First-principles data

r²SCAN predicts that a neutral vacant aluminum site (Va$_{\mathrm{Al}}$) (site 5 of 6) in tetragonal Ru-Ir-Cu-Al compound Ru$_{3}$IrCu$_{2}$Al$_{6}$ (#99) (48-atom supercell) has an average nearest-neighbor outward relaxation at the defect site of -0.154 Å and a largest atomic shift in the host crystal of 0.200 Å.
r²SCAN gives a neutral Ru-on-Ti antisite in Ba2TiRuO6 (Fm-3m) (40-atom cell) an average nearest-neighbor outward relaxation at the defect site of 0.019 Å and a largest atomic shift in the host crystal of 0.019 Å.